[HSE06] single oxygen vacancy flanked by 2 N that substitute for 2 O, near the interface of amorphous Al2O3 on amorphous InGaZnO4, distance from interface 1 into the amorphous Al2O3: 2.0 Å (remark: one site in one model; a lower structure may be missing; includes a wider rearrangement of the stack; not checked against measurements): E_pass (N2 and O2 molecular references, < 0 if exothermic) at EF = E_midgap of amorphous InGaZnO4 = 7.65 eV
[ωB97M-V//ωB97X-D3(BJ)] gas-phase dissociative electron attachment e⁻ + MoOCl(NEtMe) → MoOCl⁻ + NEtMe (remark: not checked against measurements; a ground state's spin is unsure): Eth (thermochemical, 0 K) = 1.80 eV
[r2SCAN+rVV10] clean (001)-oriented C54 TiSi2 surface, C atom (bonded to O and 2 C) of intact adsorbed hexafluoroacetylacetone (enol), coverage 0.64 × 10¹⁴ cm⁻² (remark: the thin slab distorts; the surface is metastable, as it has a lower form): interatomic distance between bonded C and O atoms = 1.31 angstrom, shortest C-C bond distance = 1.35 angstrom, d_max(C–C) = 1.52 angstrom, height above the topmost non-hydrogen atom of the adsorbate-free surface = 2.9 angstrom
[ωB97M-V//r2SCAN+rVV10] a-SiO2 (4.1 OH/nm²), reaction [C4H12NSi]* + Ru(dmbd)(CO)3 → [C4H12NSi]Ru(dmbd)(CO)2* + CO (Ru(dmbd)(CO)3 = tricarbonyl(2,3-dimethylbutadiene)ruthenium) at a full inhibitor layer of bis(dimethylamino)dimethylsilane (bound by SiMe2(NMe2)2 + H* → SiC4H12N* + C2H7N; 2.1 per nm²), 1.45 nm² of surface per supercell (remark: not checked against measurements; one patch of a glass that a learned potential made; the slab has a lower form): reaction energy from the separated reactants to the adsorbed products = 0.20 eV, reaction energy between isolated reactants and isolated products = 0.38 eV
[r2SCAN+rVV10//rev-vdW-DF2] elementary step *SiCl2N(C(CH3)(NCH(CH3)2))(CH(CH3)2) → *SiClN(C(CH3)(NCH(CH3)2))(CH(CH3)2) + *Cl on the Co/Si termination of CoSi2(110) (remark: not checked against measurements): reaction energy E_rxn, non-interacting separate adsorbates = -0.25 eV
[r2SCAN] non-crystalline InGaZnO4 formed by cooling at 270 kelvin per picosecond, O atom (bonded to 2 In and 1 Zn at 1.95 to 2.13 Å), quenched sample no. 5, free of defects (remark: such values missed their lab check; a learned potential made the glass): ¹⁷O quadrupolar coupling constant C_Q = 5.26 MHz, EFG asymmetry parameter η = 0.30
[DD-PBE0] interstitial O in amorphous In-Ga-Zn oxide (In:Ga:Zn = 1:4:1), at a site where it rests at charge 0 as a peroxide ion, with O bonded to Ga at 1.90 Å, Zn at 2.00 Å, and O bonded to Ga at 2.00 Å, Ga at 2.18 Å (remark: a learned potential made the glass; not checked against measurements, and a related check on crystals missed; one site in one model): transition level ε(0/-2) measured down from the CBM = 2.26 eV, transition level ε(0/-2) measured from the VBM = 1.88 eV
[ωB97M-V without VV10//ωB97X-D3(BJ)] gaseous SiH(NEt2)2, name: bis(diethylamido)hydridosilicon (remark: not checked against measurements): mean static electronic polarisability = 22.5 Å³
[r2SCAN] Ir4Ca3Ge4 (I-43m), r2SCAN-optimized geometry: ρλ at constant λ = 30.4 ×10⁻¹⁶ Ω m²
[ωB97M-V//PBE0-D3(BJ)] gaseous MoHCl3(thf)2, thf: tetrahydrofuran: ground-state spin multiplicity = 3
[HSE06 on r2SCAN+rVV10 geometries] wurtzite ZnO with Ca on 25% of the cation sites, (0001) film at 0% biaxial strain, one quasi-random Zn36Ca12O48 cell (remark: this method missed its lab check): calculated band gap (counting any defect levels) = 3.15 eV
[r2SCAN+rVV10] clean Ru(0001), reaction [C2H3O2]* + AlMe3 → Me* + [C2H3O2]AlMe2* (AlMe3 = trimethylaluminium) at a full inhibitor layer of acetic acid (bound by AcOH → C2H3O2* + ½ H2; 7.6 per nm²), 1.57 nm² of surface per supercell (remark: not checked against measurements): ETS relative to the separated reactants = 0.72 eV, transition-state energy relative to the adsorbed state = 1.55 eV